Simulation summary

Q: What does rev-vdW-DF2 give for the band of the symmetric Ru-C stretch of CH3 bonded to three Ru (one mode per cell) at the reacting site after the step InMe3 → InMe2* + Me* on uncovered (0001) face of ruthenium (1.0 nm² cell) (remark: the product may have lower forms)?
A: The avg. bond length (stretching bonds) is 2.291 Å.

Task: estimate the r2SCAN with HSE06 band edges result for the point defect C_i in ferroelectric LiTaO3 [R3c, no. 161] (remark: a lower state may be missing; the host's gap is unsure).
Answer: trap level Et − Ev (+4/0) 3.85 eV and trap depth Ec − Et (+4/0) 1.58 eV